TASK run on MgBe2Se3 (space group Cc, monoclinic) finished: orientationally averaged effective hole mass (harmonic average) = 0.532 m₀
LDA run on SeP2O6F2 (space group P-3) finished: orientationally averaged effective hole mass (harmonic average) = 3.427 m₀
WC run on ordered Ga0.2Al0.8P0.2Sb0.8 (space group R3m, rhombohedral) (remark: doubtful: the gap is so narrow that the bands may be inverted) finished: orientationally averaged effective hole mass (harmonic average) = 0.139 m₀
mBEEF run on Cd4SSe2Te (space group Pmm2) finished: orientationally averaged effective hole mass (harmonic average) = 0.295 m₀
HLE16 run on Sc2TiSnO7 (space group Cm, monoclinic) (remark: doubtful) finished: orientationally averaged effective hole mass (harmonic average) = 2.678 m₀
PBEsol run on scheelite LuNbO4 (space group I41/a) finished: orientationally averaged effective hole mass (harmonic average) = 1.919 m₀, largest normal-mode wavenumber at the simulation cell's Brillouin-zone center = 783.0 1/cm
PBEsol run on ordered ZnS0.2Se0.6Te0.2 (space group Imm2, orthorhombic) finished: orientationally averaged effective hole mass (harmonic average) = 0.245 m₀, GH = 28.44 GPa, Young's modulus E in the Hill approximation = 74.28 GPa, Poisson's ratio (Voigt–Reuss–Hill average) = 0.306, speed of sound (longitudinal, polycrystalline) = 4.387 km s⁻¹
r2SCAN+D3(BJ) run on ordered HfS0.25Se1.75 (space group P3m1, trigonal) finished: orientationally averaged effective hole mass (harmonic average) = 0.289 m₀
WC run on LiTaOsSi (space group F-43m, cubic) finished: orientationally averaged effective hole mass (harmonic average) = 0.500 m₀
LDA run on CaMgC4 (space group Cmmm, orthorhombic) finished: orientationally averaged effective hole mass (harmonic average) = 1.349 m₀
PBEsol run on Na2SrAsF (space group P4/mmm, tetragonal) (remark: doubtful: two programs disagree under PBEsol) finished: orientationally averaged effective hole mass (harmonic average) = 0.315 m₀
r2SCAN run on Na2LaBiSe3S (space group Pm, monoclinic) finished: orientationally averaged effective hole mass (harmonic average) = 0.513 m₀, largest normal-mode wavenumber at the simulation cell's Brillouin-zone center = 222.1 1/cm, enthalpy of mixing ΔH_mix from the P2/m end members Na2LaBiS4 and Na2LaBiSe4 = 9.598 meV per atom